Computed values

F diffusion along the coincidence interface of Ir(111) with Ta-terminated WC-type TaN(0001), matched at 16:13 surface cells, rotated by 13.9°, TaN strained by 2.7% and 2.7% by PBEsol (remark: the same calculation in r2SCAN missed its lab check; an idealized interface) -> activation energy for migration of interstitial F along [$\bar{1}$01] 3.54 eV, activation energy for migration of interstitial F along [1$\bar{2}$1] 3.54 eV
F diffusion along the coincidence interface of Mo(110) with Si-terminated 3C-SiC(111), matched at 6:5 surface cells, rotated by 19.5°, SiC strained by 2.3% and 0.2% by PBEsol (remark: the same calculation in r2SCAN missed its lab check; an idealized interface) -> activation energy for migration of interstitial F along [$\bar{1}$11] 1.21 eV, activation energy for migration of interstitial F along [1$\bar{1}$2] 1.75 eV
grain boundary diffusion of F in bcc W along the Σ5(210)[001] symmetric tilt boundary by r²SCAN (remark: this method missed its lab check) -> activation energy for migration of interstitial F along [001] 0.62 eV, activation energy for migration of interstitial F along [1$\bar{2}$0] 2.10 eV